revTPSS predicts that Cd2MgSeTe2 [P3m1] has a ΔE_f of -0.6 eV atom⁻¹.
EV93 predicts that CsAuMgTe₂ [Cmme, no. 67] (biaxially strained by -3% in the (010) plane) has a theoretical direct band gap of 2.688 eV.
DFT-PBEsol gives ZrRhPdCu [Pmmm, no. 47] a ΔE_f of -0.6 eV atom⁻¹.
DFT-PBEsol gives AuCNS [R3m] a conduction-band effective mass of 0.49 m₀.
DFT (r2SCAN) predicts that NaLi₂LaP₂ [P3̄m1, no. 164] has a hole eff. mass (directional harmonic avg.) of 0.483 m₀.
DFT-PBEsol predicts that Cd₃Mg₂SeTe₄ [R3m, no. 160] has a Debye characteristic temperature from elastic data of 169.9 K.
As measured, unstrained HfO2 (monoclinic, P21/c) has a band gap of 6.0 eV (approximate). hybrid DFT (HSE06) predicts that baddeleyite-type hafnium oxide (biaxially strained by -1% in the (010) plane) has a theoretical E_gap of 5.7 eV.
r²SCAN+rVV10 predicts that BaCdOSe [P6₃mc, no. 186] has a ΔE_f of -1.9 eV atom⁻¹.
DFT-PBEsol predicts that HfW2C2 [R-3m] has a c33 of 520.6 GPa, a c44 of 167.4 GPa, a ħω_p (directional average) of 6.215 eV, a free-carrier plasma energy in the ab plane of 6.219 eV, a bare c-axis plasma frequency ω_p,c of 6.209 eV and a direction-averaged ρλ of 8.392 10⁻¹⁶ Ω m².
SevenNet-0 (machine-learned potential) gives LaBiAl₂O₆ [Imm2, no. 44] (-3% axial strain in the [100] direction) (remark: without LO-TO splitting) a maximum zone-center phonon frequency (no LO-TO splitting) of 738 1/cm.
GFN1-xTB (tight binding) predicts that GaAl₃P₂As₂ [Amm2, no. 38] has an atomic volume of 22 Å³/atom.
DFT (r2SCAN) predicts that CaScS₂ [R3̄m, no. 166] has an electronic density of states near the Fermi level (within about 0.2 eV) of 0.423 states/eV per atom, an avg. Fermi velocity v_F of 5.099 10⁵ m/s, a ħω_p (directional average) of 4.321 eV, a free-carrier plasma energy in the ab plane of 4.669 eV, a bare c-axis plasma frequency ω_p,c of 3.523 eV and a direction-averaged ρλ of 15.87 10⁻¹⁶ Ω m².